First-principles data

amorphous InGaZnO4, O atom (bonded to 2 Ga and 2 Zn; 2.67 Å from the defect) at interstitial H (charge -1; as a hydroxyl; nearest metals Ga at 2.4 Å, Ga at 2.6 Å, Zn at 2.9 Å, In at 2.9 Å and Zn at 3.0 Å) / HSE06 on r2SCAN geometries (remark: such values missed their lab check; a learned potential made the glass; it may ionize in a larger cell; metals trap two of the electrons, and in HSE06 such forms are almost never as stable as charge +1; includes a lasting rearrangement of the glass) / ¹⁷O QCC (C_Q) -3.34 MHz
non-crystalline In–Ga–Zn oxide with [In]:[Ga]:[Zn] = 1:4:1, O atom (bonded to 2 In, 1 Ga and 1 Zn; 3.58 Å from the defect) at an O vacancy holding one H (charge +1; as H on metal; the missing O was bonded to 1 In and 2 Ga; nearest metals Ga at 1.7 Å, Ga at 1.9 Å, In at 2.2 Å, Ga at 3.4 Å and In at 3.4 Å) / HSE06 on r2SCAN geometries (remark: such values missed their lab check; a learned potential made the glass) / ¹⁷O QCC (C_Q) -3.79 MHz
non-crystalline In–Ga–Zn oxide with [In]:[Ga]:[Zn] = 2:2:1, O atom (neighbours Ga at 1.91 Å (which has 4 O), Ga at 1.96 Å (5 O), Zn at 1.96 Å (5 O), Zn at 2.23 Å (3 O); 3.18 Å from the defect) at interstitial H (charge -1; as H on metal; nearest metals Zn at 1.6 Å, In at 2.0 Å, In at 3.3 Å, Ga at 3.4 Å and In at 3.6 Å) / DFT-r2SCAN (remark: such values missed their lab check; a learned potential made the glass; usually not the lowest form at this charge; includes a lasting rearrangement of the glass) / ¹⁷O QCC (C_Q) 1.68 MHz / EFG tensor asymmetry 0.68
amorphous Ga2O3, O atom (bonded to 3 Ga; 3.89 Å from the defect) at an O vacancy (charge +2; the missing O was bonded to 2 Ga; nearest metals Ga at 2.4 Å, Ga at 2.7 Å, Ga at 3.0 Å, Ga at 3.3 Å and Ga at 3.5 Å) / LAK on r2SCAN geometries (remark: such values missed their lab check; a learned potential made the glass) / ¹⁷O QCC (C_Q) 4.72 MHz
amorphous In-Ga mixed oxide with a molar In-to-Ga ratio of 1:2, O atom (bonded to 1 In and 1 Ga; to 1 In and 2 Ga without the defect; 3.39 Å from the defect) at an O vacancy (charge +2; the missing O was bonded to 1 In and 2 Ga; nearest metals In at 1.9 Å, Ga at 2.0 Å, Ga at 2.1 Å, In at 3.3 Å and In at 3.4 Å) / LAK on r2SCAN geometries (remark: such values missed their lab check; a learned potential made the glass; includes a lasting rearrangement of the glass) / ¹⁷O QCC (C_Q) 5.20 MHz
non-crystalline In–Ga–Zn oxide with [In]:[Ga]:[Zn] = 1:1:4, O atom (bonded to 1 In and 3 Zn; 3.58 Å from the defect) at interstitial H (charge +1; as a hydroxyl; nearest metals Zn at 2.4 Å, Zn at 2.4 Å, Zn at 2.5 Å, Zn at 2.7 Å and Zn at 2.8 Å) / DFT-r2SCAN (remark: such values missed their lab check; a learned potential made the glass) / ¹⁷O QCC (C_Q) 3.02 MHz / EFG tensor asymmetry 0.76
amorphous In-Ga-Zn oxide (In:Ga:Zn = 2:1:2), O atom (bonded to 1 In and 2 Ga; 2.96 Å from the defect) at an O vacancy holding one H (charge -1; as H on metal; the missing O was bonded to 1 In, 1 Ga and 1 Zn; nearest metals Ga at 1.9 Å, Zn at 1.9 Å, In at 2.2 Å, In at 3.5 Å and Ga at 3.5 Å) / DFT-r2SCAN (remark: such values missed their lab check; a learned potential made the glass; it may ionize in a larger cell; metals trap two of the electrons, and in HSE06 such forms are almost never as stable as charge +1) / ¹⁷O QCC (C_Q) -3.38 MHz / EFG tensor asymmetry 0.51
non-crystalline In–Ga–Zn oxide with [In]:[Ga]:[Zn] = 3:1:2, O atom (bonded to 2 In and 1 Ga; 3.29 Å from the defect) at an O vacancy (charge +2; the missing O was bonded to 1 In, 1 Ga and 2 Zn; nearest metals Zn at 2.6 Å, Zn at 2.9 Å, Ga at 3.1 Å, In at 3.1 Å and In at 3.4 Å) / LAK on r2SCAN geometries (remark: such values missed their lab check; a learned potential made the glass; includes a lasting rearrangement of the glass) / ¹⁷O QCC (C_Q) 4.46 MHz
amorphous In-Ga oxide (In:Ga = 1:1), O atom (bonded to 2 In and 1 Ga at 1.84 to 2.16 Å), defect-free, quenched sample 1 / DFT-r2SCAN (remark: such values missed their lab check; a learned potential made the glass) / ¹⁷O QCC (C_Q) 3.91 MHz / EFG tensor asymmetry 0.89
amorphous In-Zn oxide (In:Zn = 1:3), O atom (bonded to 3 In and 1 Zn; 3.89 Å from the defect) at an O vacancy holding one H (charge +1; as H on metal; the missing O was bonded to 2 In and 2 Zn; nearest metals Zn at 1.8 Å, In at 2.2 Å, In at 2.4 Å, Zn at 2.6 Å and Zn at 3.0 Å) / DFT-r2SCAN (remark: such values missed their lab check; a learned potential made the glass; the sign means little, as η is near 1) / ¹⁷O QCC (C_Q) 1.78 MHz / EFG tensor asymmetry 0.98
non-crystalline In–Ga–Zn oxide with [In]:[Ga]:[Zn] = 2:1:1, O atom (bonded to 2 In and 2 Zn at 1.97 to 2.24 Å), defect-free, quenched sample 5 / LAK on r2SCAN geometries (remark: such values missed their lab check; a learned potential made the glass) / ¹⁷O QCC (C_Q) -1.95 MHz
amorphous In-Ga-Zn oxide (In:Ga:Zn = 1:3:6), O atom (bonded to 1 Ga and 2 Zn; 3.43 Å from the defect) at interstitial H (charge -1; as a hydroxyl; nearest metals Zn at 2.5 Å, Zn at 2.5 Å, Zn at 2.6 Å, Zn at 2.8 Å and Zn at 3.0 Å) / DFT-r2SCAN (remark: such values missed their lab check; a learned potential made the glass; it may ionize in a larger cell; metals trap two of the electrons, and in HSE06 such forms are almost never as stable as charge +1) / ¹⁷O QCC (C_Q) 5.58 MHz / EFG tensor asymmetry 0.20
amorphous In-Ga-Zn oxide (In:Ga:Zn = 5:1:3), O atom (bonded to 1 In and 3 Zn; 3.67 Å from the defect) at an O vacancy (charge 0; the missing O was bonded to 2 In, 1 Ga and 1 Zn; nearest metals Ga at 1.8 Å, In at 2.1 Å, In at 2.1 Å, Zn at 2.5 Å and Ga at 3.5 Å) / LAK on r2SCAN geometries (remark: such values missed their lab check; a learned potential made the glass) / ¹⁷O QCC (C_Q) 2.95 MHz
non-crystalline In–Ga–Zn oxide with [In]:[Ga]:[Zn] = 1:3:2, O atom (bonded to 3 In; to 2 In and 1 Zn without the defect; 2.00 Å from the defect) at an O vacancy (charge +2; the missing O was bonded to 2 In and 2 Zn; nearest metals In at 2.0 Å, In at 2.2 Å, Zn at 2.7 Å, Zn at 3.2 Å and Zn at 3.7 Å) / DFT-r2SCAN (remark: such values missed their lab check; a learned potential made the glass) / ¹⁷O QCC (C_Q) 7.32 MHz / EFG tensor asymmetry 0.40
amorphous In-Zn mixed oxide with a molar In-to-Zn ratio of 1:1, O atom (bonded to 2 In and 2 Zn at 1.97 to 2.28 Å) (the higher in coupling of 2 such), defect-free, quenched sample 1 / HSE06 on r2SCAN geometries (remark: such values missed their lab check; a learned potential made the glass) / ¹⁷O QCC (C_Q) 2.74 MHz
amorphous In-Ga oxide (In:Ga = 2:1), O atom (bonded to 2 In and 1 Ga at 1.81 to 2.20 Å), defect-free, quenched sample 2 / r2SCAN with semicore states (remark: such values missed their lab check; a learned potential made the glass) / ¹⁷O QCC (C_Q) -3.86 MHz